First-principles data

Within BEEF-vdW on rev-vdW-DF2 geometries, an ordered monolayer of the thiol C12H26S (R-SH → RS* + ½ H2, R = dodecyl) on bare Cu(100) (3.94 molecules per nm², 1 per cell) (remark: not checked against measurements; without the metal adatoms that real thiolates bind) is found to have a reaction energy per molecule (from the uncoated surface and the gas, negative if favourable) of -1.80 eV.
Within rev-vdW-DF2, an ordered monolayer of C6H6O (R-OH → RO* + H*, R = phenyl, H* on a surface anion) on alpha-phase Al₂O₃ with a clean exposed (0001) plane (molecular coverage 5.11 nm⁻², 2 per periodic cell) (remark: not checked against measurements) is found to have a reaction energy per molecule (from the uncoated surface and the gas, negative if favourable) of -1.94 eV and a reaction energy per area (from the uncoated surface and the gas, negative if favourable) of -9.9 eV/nm².
An ordered monolayer of the carboxylic acid C3H6O2 (R-COOH → RCOO* + H*, R = ethyl, H* on a surface anion) on HfO₂(-111) (monoclinic, clean surface) (molecular coverage 2.29 nm⁻², 1 per periodic cell) was studied in r2SCAN+rVV10 on rev-vdW-DF2 geometries (remark: not checked against measurements), where its reaction energy per molecule (from the uncoated surface and the gas, negative if favourable) equals -2.96 eV.
An ordered monolayer of the amine C10H6F17N (R-NH2 → RNH2*, R = 1H,1H,2H,2H-perfluorodecyl) on pristine (101) face of TiO₂ in the anatase structure (molecular coverage 2.07 nm⁻², 2 per periodic cell) was studied in optB88-vdW on rev-vdW-DF2 geometries (remark: not checked against measurements), where its reaction energy per molecule (from the uncoated surface and the gas, negative if favourable) equals -2.51 eV.